clean Cu(111), band of the bend of NH bonded to C and two Cu (the highest in wavenumber of 4 such; one mode per cell) at the reacting site after the step aniline → NHPh* + H* (aniline dissociates at a bond to H), A_cell = 0.9 nm²
functional: r²SCAN+rVV10
remark: such values missed their lab check in r2SCAN+rVV10; the product may have lower forms
ν̃_harm: 1207 1/cm
harmonic wavenumber ν̃ of the deuterated analogue (D instead of H): 942 1/cm

alpha-Al2O3, carbon–silicon complex (CAl–SiAl), charge +2, C3 symmetry, local vibrational mode: the 2nd highest of 2, mostly of atoms other than the defect's C and Si
functional: r2SCAN
remark: its lab check passed, but had no case like this
ν_harm: 1047 1/cm
ω_harm (80-site cell, 1 k-point): 1042 1/cm

low-cristobalite SiO2(101) (single-silanol coverage: 4.9 nm⁻²), band of the O-H stretch of hydrogen-bonded OH bonded to Si (2 modes per cell) at the reacting site before the step Hf-O-H* + HfCl4 → Hf-O-HfCl3* + HCl (earlier: HfCl4 binds at O-H and loses Cl as HCl, then H2O replaces the grafted group's Cl with OH, releasing HCl (three times)), A_cell = 1.6 nm²
functional: PBEsol
remark: such values missed their lab check in r2SCAN+rVV10
intensity-weighted average harmonic wavenumber: 3069 1/cm

Si(110) surface with all other sites capped by H, band of the bend of SiH bonded to two Cl and Si (the higher in wavenumber of 2 such; one mode per cell) at the reacting site after the step SiH2Cl2(g) → SiHCl2* + H* (at two bonded surface atoms (bare Si and bare Si)), A_cell = 1.3 nm²
functional: rev-vdW-DF2
remark: the product may have lower forms
ν̃_harm: 756 1/cm

beta-Si3N4 (P63/m), vacancy of N next to interstitial H, charge +2, Cs symmetry, local vibrational mode: the only one
functional: r2SCAN
ν_harm: 1221 1/cm
harmonic vibrational wavenumber after ¹⁴N → ¹⁵N isotopic substitution of one N atom near the defect: 1218 1/cm

HfO2 (Pca21), Si on Hf's site next to interstitial H, charge +1, C1 symmetry, local vibrational mode: the 2nd highest of 2, a bend or wag of H across its bond to O
functional: RPBE at r²SCAN's lattice
ν_harm: 1214 1/cm

zinc-blende AlAs (F-43m), interstitial H, charge -1, C2v symmetry, local vibrational mode: the highest of 4
functional: HSE06 at r²SCAN's lattice
remark: the cell may be too small
ω_harm (64-site cell, 1 k-point): 1096 1/cm

Ge(001)-(2×1):H surface, band of the antisymmetric stretch of H bonded to two Ge (one mode per cell) at the reacting site after the step H* + H* → H2(g) (with both atoms from the first of two neighbouring top atoms that aren't dimerised (GeH-H and GeH-H); each site atom also has an outer H), A_cell = 2.6 nm²
functional: r²SCAN+rVV10
remark: the product may have lower forms
ν̃_harm: 1579 1/cm
harmonic wavenumber ν̃ of the deuterated analogue (D instead of H): 1120 1/cm

4H-SiC (P63mc), interstitial H next to interstitial N, 4H polytype, charge +1, Cs symmetry, local vibrational mode: the 3rd highest of 5, mainly a stretch of C-N
functional: HSE06 at r²SCAN's lattice
ν_harm: 1434 1/cm

AlN(10-10) with all Al on-top sites singly occupied by NH2 and all N on-top sites by H, band of the wag of NH2 bonded to Al (mixed with the torsion of NH2 bonded to Al; 5 modes per cell) at the reacting site before the step N-H* + HfCl4 → N-HfCl3* + HCl, A_cell = 0.9 nm²
functional: HSE06-D3(BJ)
remark: less sure, as it couples to atoms that were held
intensity-weighted average harmonic wavenumber: 627 1/cm

CuAu-I ordered In0.5Ga0.5As (No. 115), carbon on the arsenic site (CAs), In and Ga in alternate (001) planes (the real alloy is mostly random), charge -1, C2v symmetry, local vibrational mode: the 2nd highest of 3
functional: RPBE at r²SCAN's lattice
ω_harm (64-site cell, 1 k-point): 537 1/cm

GaN(0001) surface with 75% of the surface Ga sites terminated by NH2 and 25% by NH3, band of the symmetric N-H stretch of weakly hydrogen-bonded NH2 bonded to Ga (6 modes per cell), A_cell = 1.0 nm²
functional: rev-vdW-DF2
remark: the slab has an unscreened polarization field
intensity-weighted average harmonic wavenumber: 3339 1/cm